{"compound": "NbP", "space_group": "P-6m2, hexagonal", "method": "r²SCAN", "cell volume per atom [A^3/atom]": 16.0}
{"compound": "Fm-3m Au(111) on P42/mnm MgF2(100)", "method": "r²SCAN+rVV10 with HSE06 band edges", "remark": "this method failed a lab check: a barrier's change between two metals on one substrate", "ΦBn [eV]": 3.39, "ΦBp [eV]": 6.24}
{"compound": "CuInP2Se6 (2L)", "method": "r²SCAN+rVV10", "remark": "this method failed a lab check: work of separation", "interfacial work of separation [J/m2]": 0.292}
{"compound": "SrF2(111)/MgI2(0001) interface", "method": "r²SCAN+rVV10 with HSE06 band edges", "VBO (SrF2 − MgI2) [eV]": -2.50, "CBO (SrF2 − MgI2) [eV]": 2.43}
{"compound": "Cu(111)/trigonal La2O3(0001) interface", "method": "r²SCAN+rVV10 with HSE06 band edges", "remark": "this method failed a lab check: a barrier's change between two metals on one substrate", "ΦBn [eV]": 1.90, "ΦBp [eV]": 3.38}
{"compound": "CuAl(10-1)/Cu3AsS4(110)", "method": "r²SCAN+rVV10", "minimum interfacial distance [Å]": 2.23, "interface dipole [eV]": -0.650}
{"compound": "Sb2Te3(0001)/Mg2Sn(111)", "method": "r²SCAN+rVV10", "separation work [J/m2]": 0.475, "minimum interfacial distance [Å]": 2.96, "interface dipole [eV]": 0.665}
{"compound": "Zr3BeB5", "space_group": "Cmcm, orthorhombic", "method": "r²SCAN", "heat of formation [eV per atom]": -0.94}
{"compound": "ScAlO3(100)/AlInP2(100) [zincblende (110)]", "method": "r²SCAN+rVV10", "separation work [J/m2]": 1.23, "minimum interfacial distance [Å]": 1.75, "interface dipole [eV]": -0.692}
{"compound": "Pt(001) on Li2O(111)", "method": "r²SCAN+rVV10", "remark": "this method failed a lab check: a work of adhesion's change between two substrates", "ideal work of separation (W_sep) [J/m2]": 1.09, "metal–substrate work of adhesion Wa (not exceeding 2σ_metal) [J/m2]": 1.09, "wetting angle [degrees]": 124}
{"compound": "P3121 BeF2(10-11) on P63mc BeO(11-20)", "method": "r²SCAN+rVV10 with HSE06 band edges", "VBO (BeF2 − BeO) [eV]": -3.05, "CBO (BeF2 − BeO) [eV]": -1.58}
{"compound": "PdCu3(111)/cubic C(111) interface, fit 4", "method": "r²SCAN+rVV10 with HSE06 band edges", "remark": "this method failed a lab check: a barrier's change between two metals on one substrate", "ΦBn [eV]": 4.22, "ΦBp [eV]": 1.09}
{"compound": "V(110) on Ta2O5(110) (B-type pentoxide structure)", "method": "r²SCAN+rVV10", "remark": "this method failed a lab check: a work of adhesion's change between two substrates", "ideal work of separation (W_sep) [J/m2]": 2.58, "metal–substrate work of adhesion Wa (not exceeding 2σ_metal) [J/m2]": 2.58, "wetting angle [degrees]": 96.7}
{"compound": "Co(0001) on rutile-structured GeO2(110)", "method": "r²SCAN+rVV10 with HSE06 band edges", "ΦBn [eV]": 0.660}
{"compound": "CaAg(111)/K3Sb(10-11)", "method": "r²SCAN+rVV10", "minimum interfacial distance [Å]": 2.98, "interface dipole [eV]": 1.77}
{"compound": "Fm-3m NaF(100) on P21/c La2SiO5(010)", "method": "r²SCAN+rVV10", "separation work [J/m2]": 0.582, "minimum interfacial distance [Å]": 2.18, "interface dipole [eV]": -1.05}
{"compound": "In0.25Ga0.75As0.1875Sb0.8125/In0.4375Al0.5625As0.5Sb0.5 on GaSb(001)", "method": "HSE06 with spin–orbit coupling", "CBO (In0.4375Al0.5625As0.5Sb0.5 − In0.25Ga0.75As0.1875Sb0.8125) [eV]": 0.328, "VBO (In0.25Ga0.75As0.1875Sb0.8125 − In0.4375Al0.5625As0.5Sb0.5) [eV]": 0.454, "calculated Eg(In0.25Ga0.75As0.1875Sb0.8125) [eV]": 0.335, "calculated Eg(In0.4375Al0.5625As0.5Sb0.5) [eV]": 1.12}
{"compound": "Pd(111) on Sr-ended SrZrO3(101) (orthorhombic perovskite structure)", "method": "r²SCAN+rVV10", "remark": "this method failed a lab check: a work of adhesion's change between two substrates", "ideal work of separation (W_sep) [J/m2]": 1.13, "metal–substrate work of adhesion Wa (not exceeding 2σ_metal) [J/m2]": 1.13, "wetting angle [degrees]": 114}
{"compound": "LuScO3", "space_group": "P6_3cm, hexagonal", "method": "r²SCAN", "cell volume per atom [A^3/atom]": 12.9}
{"compound": "Zn2SnO4(001) [spinel (100)]/monoclinic Ga2O3(100)", "method": "r²SCAN+rVV10", "separation work [J/m2]": 2.14, "minimum interfacial distance [Å]": 1.92, "interface dipole [eV]": -0.163}
{"compound": "Ca3Co/amorphous SiO2 stack", "method": "r²SCAN", "remark": "a learned potential made the glass", "EWF [eV]": 3.01, "vacuum WF of the gate electrode with the dielectric removed [eV]": 2.66}
{"compound": "Cr2AlC(0001)/AlSb(111)A interface, fit 3", "method": "r²SCAN+rVV10 with HSE06 band edges", "remark": "this method failed a lab check: a barrier's change between two metals on one substrate", "ΦBn [eV]": 0.967, "ΦBp [eV]": 0.587}
{"compound": "Ta6CN2", "space_group": "P-31m, trigonal", "method": "r²SCAN+rVV10", "−ΔE for reaction with Mg(s) [eV per Mg atom]": 0.00, "mass of Mg taken up in step 1 relative to initial sample mass [%]": 0.0}
{"compound": "Fm-3m SrCl2(111) on P63/mmc BaAgSb(0001)", "method": "r²SCAN+rVV10", "separation work [J/m2]": 0.381, "minimum interfacial distance [Å]": 3.17, "interface dipole [eV]": 1.47}
{"compound": "TaVB3", "space_group": "Cmcm", "method": "r²SCAN", "bulk modulus B0 [GPa]": 293}
{"compound": "CuGaS2(110)/Cu2GeS3(010)", "method": "r²SCAN+rVV10", "separation work [J/m2]": 1.34, "minimum interfacial distance [Å]": 2.25, "interface dipole [eV]": -0.335}
{"compound": "Ag3PO4(100)/Ar(100)", "method": "r²SCAN+rVV10", "separation work [J/m2]": 0.176, "minimum interfacial distance [Å]": 3.06, "interface dipole [eV]": 0.429}
{"compound": "cubic GaN(110)/c-BN(110)", "method": "r²SCAN+rVV10", "separation work [J/m2]": 1.08, "minimum interfacial distance [Å]": 1.45, "interface dipole [eV]": -1.95}
{"compound": "Fm-3m Au(111) on Fm-3m ZrO2(110), fit 2", "method": "r²SCAN+rVV10", "remark": "this method failed a lab check: work of separation", "separation work [J/m2]": 0.972}
{"compound": "GaAs(110)/MnF2(100) interface", "method": "r²SCAN+rVV10 with HSE06 band edges", "VBO (GaAs − MnF2) [eV]": 2.16, "CBO (GaAs − MnF2) [eV]": -1.35}
{"compound": "TiAl3(001)/cubic ZnS(100) interface, fit 2", "method": "r²SCAN+rVV10 with HSE06 band edges", "remark": "this method failed a lab check: a barrier's change between two metals on one substrate", "ΦBn [eV]": 1.40, "ΦBp [eV]": 2.00}
{"compound": "PdCoO2 on InP(001)", "method": "r²SCAN", "specific interface energy γi [J/m2]": -1.77}